DFT results

Task: estimate the r2SCAN+rVV10 result for the Ir(111) surface carrying 7.9 adsorbed hydrogen atoms per nm², with no termination before adsorption (simulation cell with a 0.76 nm² cross-section parallel to the surface) (remark: from a provisional projection).
Answer: mean H-Ir ICOHP (added H bonded to 1 Ir) -3.77 eV and mean H-Ir bond order ICOBI (added H bonded to 1 Ir) 0.63